formula; space group; case; theory; remark; highest phonon wavenumber at q = 0 (without LO–TO splitting) [cm^-1]
hexagonal AuCl; P6₃mc; -; PBE+D3; without LO-TO splitting; 307
CuPt-ordered InGaSb2; R3m; -1.6% biaxial strain in the (0001) plane; PBE+D3(BJ); without LO-TO splitting; 224